Task: estimate the DFT-r2SCAN result for Rh_Si at the 30° Shockley partial in Si (space group Fd3̄m, no. 227) (Burgers vector 1/6⟨112⟩, line along ⟨110⟩, glide plane (111), core structure: glide set, with its core atoms paired along the line, one defect per 15.4 Å of line) (remark: not checked against measurements).
Answer: Fermi level above the bulk VBM at which the defect at the core changes between charge states 0 and -1 0.25 eV, charge transition level ε(+1/0) in the bulk, relative to the VBM 0.43 eV and charge transition level ε(0/-1) in the bulk, relative to the VBM 0.72 eV